DFT results

compound; space group; method; net magnetic moment [μB per atom]
NbCa₃LiN₄; Pnna, orthorhombic; r2SCANh; 0.00